With Boltzmann transport at a constant relaxation time (r2SCAN's bands fitted to HSE06's, with spin-orbit coupling), we obtain for ZnAl2GeN4 in I-4 (temperature: 600, bands: hse06, doping: 21) a peak power factor with electrons at 600 K for 10 fs of 6.1 μW/(cm K²), a peak power factor with electrons at 600 K for 10 fs along the best axis of 6.3 μW/(cm K²), a ratio of the best axis's peak power factor with electrons at 600 K to the worst axis's at that doping of 1.1, a Seebeck coefficient with 10²¹ holes per cm³ at 600 K from the bands alone of 216 μV/K, a conductivity mass with 10²¹ holes per cm³ at 600 K of 1.52 mₑ and a complexity factor with 10²¹ holes per cm³ at 600 K of 6.9.

Calculations on Zn2GeSiN4 in I-4 (temperature: 600, bands: hse06, doping: 21) with Boltzmann transport at a constant relaxation time (r2SCAN's bands fitted to HSE06's, with spin-orbit coupling) yield a peak power factor with electrons at 600 K for 10 fs of 6.0 μW/(cm K²), a peak power factor with electrons at 600 K for 10 fs along the best axis of 6.1 μW/(cm K²), a ratio of the best axis's peak power factor with electrons at 600 K to the worst axis's at that doping of 1.0, a Seebeck coefficient with 10²¹ holes per cm³ at 600 K from the bands alone of 236 μV/K, a conductivity mass with 10²¹ holes per cm³ at 600 K of 1.96 mₑ and a complexity factor with 10²¹ holes per cm³ at 600 K of 6.1.

With Boltzmann transport at a constant relaxation time (r2SCAN's bands fitted to HSE06's, with spin-orbit coupling), we obtain for CaGeTe2 in R-3m a peak power factor with electrons at 600 K for 10 fs of 61.0 μW/(cm K²), a peak power factor with electrons at 600 K for 10 fs along the best axis of 68.7 μW/(cm K²), a peak power factor with holes at 600 K for 10 fs of 34.0 μW/(cm K²), a peak power factor with holes at 600 K for 10 fs along the best axis of 42.4 μW/(cm K²), a conductivity mass with 10²¹ electrons per cm³ at 600 K of 0.52 mₑ and a Seebeck coefficient with 10²¹ electrons per cm³ at 600 K from the bands alone of -106 μV/K.

Calculations on stannite Cu2ZnSiS4 (temperature: 600, bands: hse06, doping: 21) with Boltzmann transport at a constant relaxation time (r2SCAN's bands fitted to HSE06's, with spin-orbit coupling) yield a peak power factor with electrons at 600 K for 10 fs of 5.6 μW/(cm K²), a peak power factor with electrons at 600 K for 10 fs along the best axis of 6.1 μW/(cm K²), a ratio of the best axis's peak power factor with electrons at 600 K to the worst axis's at that doping of 1.3, a Seebeck coefficient with 10²¹ holes per cm³ at 600 K from the bands alone of 157 μV/K, a conductivity mass with 10²¹ holes per cm³ at 600 K of 1.41 mₑ and a complexity factor with 10²¹ holes per cm³ at 600 K of 3.5.